Compound & System & Functional & Remark & Result \\
\hline
Si(100)-(2×1), with one H on each dimer atom & etch step (*Si)Si(OH)3 + H2O(g) → *SiH + Si(OH)4(g) (H2O breaking the last Si-Si back bond; once the site has reacted with 2 H2O), 1.18 nm² cell & ωB97M-V//r²SCAN+rVV10 & r2SCAN+rVV10 missed its lab check on barriers; a higher saddle may lie on the way & reaction barrier with respect to the adsorbed reactant 1.51 eV; E$_{TS}$ relative to the separated reactants 1.07 eV; E$_{TS}$ − E$_{products}$(ads) 2.58 eV \\
Mo(110), with half a layer of O in threefold hollows (2×1) & reaction Ru(dmbd)(CO)3 → Ru(dmbd)(CO)2* + CO* (Ru(dmbd)(CO)3 = tricarbonyl(2,3-dimethylbutadiene)ruthenium), 1.12 nm² cell & optB88-vdW//r²SCAN+rVV10 & r2SCAN+rVV10 missed its lab check on barriers; includes a rearrangement of the surface & energy barrier with respect to the adsorbed state 0.22 eV \\
Si0.5Ge0.5(100)-(2×1), with one F on each dimer atom & etch step (*Si)SiF3 + *Ge-F → *Si + *Ge + SiF4(g) (SiF4 leaving, with a neighbour's F; once the site has reacted with 2 F2), at a site where one Si atom starts bonded to F at 1.56, F at 1.59, F at 1.60, Si at 2.34 Å, 1.22 nm² cell & rev-vdW-DF2//r²SCAN+rVV10 & r2SCAN+rVV10 missed its lab check on barriers; one random arrangement of the alloy & activation energy 0.65 eV; energy barrier of the back reaction from an intermediate 1.24 eV \\
amorphous SiO$_2$ surface bearing 1.4 free OH groups per square nanometer & etch step (*O)3Si(OH) + HF(g) → (*O)3SiF + H2O(g) (HF replacing OH), reaction site: Si, initial bonds to O: 1.62, 1.64, 1.64 and 1.66 Å, bond broken: 1.62 Å, cell area: 1.45 nm² & rev-vdW-DF2//r²SCAN+rVV10 & r2SCAN+rVV10 missed its lab check on barriers; one patch of a glass that a learned potential made; one site of one small amorphous model; other bonds change too; the surface is metastable, as it has a lower form & reaction barrier measured from the adsorbed initial state 0.94 eV; E$_{TS}$ (relative to separated reactants) 0.56 eV; transition-state energy relative to the adsorbed products 1.26 eV \\
a-Si$_3$N$_4$ with an areal density of 4.3 per nm² for NH$_2$ and 4.3 per nm² for NH & reaction N-H* + Mo(NtBu)2(NMe2)2 → N-Mo(NtBu)2(NMe2)* + HNMe2 (Mo(NtBu)2(NMe2)2 = bis(tert-butylimido)bis(dimethylamido)molybdenum), 2.33 nm² supercell & r²SCAN+rVV10 & this method missed its lab check on barriers; its edge-sharing tetrahedra may be unusually reactive; one patch of a glass that a learned potential made; the slab has a lower form & energy barrier with respect to the adsorbed state 0.69 eV; apparent activation energy relative to the separated reactants -0.42 eV \\